First-principles data

Calculations on InNbTeO5(TeO3) (Pca21) with r²SCAN shifted to the HSE06 gap yield an energy at which direct absorption first reaches 1 per micrometre of 4.63 eV, a theoretical offset of the absorption onset above the band gap of 0.66 eV, an energy at which direct absorption first reaches 10 per micrometre of 5.04 eV, an optical absorption coefficient for vertical transitions at a wavelength of 589 nm of 0.00 per μm and an ideal solar cell efficiency η (thickness L = 0.5 μm, direct absorption) of 0.0 %.
Calculations on Gd3Al4AmO12 (Pm) with r²SCAN shifted to the HSE06 gap yield an energy at which direct absorption first reaches 1 per micrometre of 3.61 eV, a theoretical offset of the absorption onset above the band gap of 0.34 eV, an energy at which direct absorption first reaches 10 per micrometre of 3.66 eV, an optical absorption coefficient for vertical transitions at a wavelength of 589 nm of 0.00 per μm and an ideal solar cell efficiency η (thickness L = 0.5 μm, direct absorption) of 0.8 %.
With r²SCAN shifted to the HSE06 gap, we obtain for olivine-type NaErGeO4 (remark: 4f levels left out) an energy at which direct absorption first reaches 1 per micrometre of 5.73 eV, a theoretical offset of the absorption onset above the band gap of 0.21 eV, an energy at which direct absorption first reaches 10 per micrometre of 6.53 eV, an optical absorption coefficient for vertical transitions at a wavelength of 589 nm of 0.00 per μm and an ideal solar cell efficiency η (thickness L = 0.5 μm, direct absorption) of 0.0 %.
Calculations on ThPuO4 (R-3m) with r²SCAN shifted to the HSE06 gap yield an energy at which direct absorption first reaches 1 per micrometre of 3.40 eV, a theoretical offset of the absorption onset above the band gap of 0.44 eV, an energy at which direct absorption first reaches 10 per micrometre of 3.48 eV, an optical absorption coefficient for vertical transitions at a wavelength of 589 nm of 0.00 per μm and an ideal solar cell efficiency η (thickness L = 0.5 μm, direct absorption) of 1.5 %.